Simulation summary

| formula | system | functional | remark | adsorption energy before reaction (negative if bound) [eV] | reaction energy (from the separated reactants to the product) [eV] | reaction energy (from the separated reactants to the product, at the best site found) [eV] |
|---|---|---|---|---|---|---|
| amorphous SiO2 with 4.1 OH per nm² | etch step (*O)2SiF2 + HCOOH(g) → (*O)SiF2(OCHO) + *OH (HCOOH breaking the Si-O back bond; once the site has reacted with 1 HF), at the Si that starts bonded to F at 1.57, F at 1.58, O at 1.60 and O at 1.61 Å, whose 1.61 Å bond breaks, 1.45 nm² cell | RPBE//r2SCAN+rVV10 | not checked against measurements; one patch of a glass that a learned potential made; one site of one small amorphous model; the surface is metastable, as it has a lower form | -0.21 | 0.53 | 0.20 |